Formula, Space group, System, Method, Remark, Result
ZnCdTe2, R3m, n-type conduction, HSE06 + SOC, -, highest power factor over relaxation time (300 K) 1.3 ×10¹⁰ W/(m K² s); highest power factor over relaxation time (600 K) 3.6 ×10¹⁰ W/(m K² s); highest power factor over relaxation time (900 K) 7.0 ×10¹⁰ W/(m K² s)
AlAsO3, R-3, holes, r²SCAN + SOC, -, highest power factor over relaxation time (300 K) 4.7 ×10¹⁰ W/(m K² s); highest power factor over relaxation time (600 K) 12 ×10¹⁰ W/(m K² s); highest power factor over relaxation time (900 K) 18 ×10¹⁰ W/(m K² s)
Al2BaSi3O4N4, Cmc21, n-type conduction, HSE06 + SOC, -, highest power factor over relaxation time (300 K) 3.0 ×10¹⁰ W/(m K² s); highest power factor over relaxation time (600 K) 8.0 ×10¹⁰ W/(m K² s); highest power factor over relaxation time (900 K) 14 ×10¹⁰ W/(m K² s)
Ga2SrSe2S2, Cccm, n-type conduction, r²SCAN + SOC, -, highest power factor over relaxation time (300 K) 5.3 ×10¹⁰ W/(m K² s); highest power factor over relaxation time (600 K) 17 ×10¹⁰ W/(m K² s); highest power factor over relaxation time (900 K) 29 ×10¹⁰ W/(m K² s)
AgCaAs, P-62m, hole-type charge carriers, r²SCAN + SOC, "The undoped crystal's own electrons and holes change the coefficient by 10 μV/K or more up to 10¹⁸ per cm³ at 300 K, up to 10¹⁹ at 600 K and up to 10¹⁹ at 900 K, and the second set's often at heavier doping and lower temperature too. Those values hang on the gap, and on giving electrons and holes the same relaxation time. r2SCAN usually makes a gap too narrow. HSE06 gives these bands a gap of 0.07 eV", highest power factor over relaxation time (300 K) 4.0 ×10¹⁰ W/(m K² s); highest power factor over relaxation time (600 K) 7.1 ×10¹⁰ W/(m K² s); highest power factor over relaxation time (900 K) 11 ×10¹⁰ W/(m K² s)
ScNH3Cl3, P-1, n-type conduction, HSE06 + SOC, -, highest power factor over relaxation time (300 K) 7.6 ×10¹⁰ W/(m K² s); highest power factor over relaxation time (600 K) 7.7 ×10¹⁰ W/(m K² s); highest power factor over relaxation time (900 K) 7.7 ×10¹⁰ W/(m K² s)
GaRhRuTi, F-43m, hole-type charge carriers, r²SCAN + SOC, "The undoped crystal's own electrons and holes change the coefficient by 10 μV/K or more up to 10²⁰ per cm³ at 300 K, up to 10²⁰ at 600 K and up to 10²⁰ at 900 K, and the second set's often at heavier doping and lower temperature too. Those values, of which some even have their sign reversed, hang on the overlap, and on giving electrons and holes the same relaxation time. HSE06 gives these bands a gap of 0.09 eV", highest power factor over relaxation time (300 K) 4.3 ×10¹⁰ W/(m K² s); highest power factor over relaxation time (600 K) 14 ×10¹⁰ W/(m K² s); highest power factor over relaxation time (900 K) 25 ×10¹⁰ W/(m K² s)
stannite Cu2CdSnS4, I-42m, electrons, r²SCAN + SOC, "The undoped crystal's own electrons and holes change the coefficient by 10 μV/K or more up to 10¹⁸ per cm³ at 600 K and up to 10¹⁹ at 900 K, and the second set's often at heavier doping and lower temperature too. Those values hang on the gap, and on giving electrons and holes the same relaxation time. r2SCAN usually makes a gap too narrow. HSE06 gives these bands a gap of 1.07 eV", "highest power factor over relaxation time (with a coefficient of at least 100 microvolt per K, 600 K) 3.1 ×10¹⁰ W/(m K² s); highest power factor over relaxation time (with a coefficient of at least 100 microvolt per K, 900 K) 6.4 ×10¹⁰ W/(m K² s)"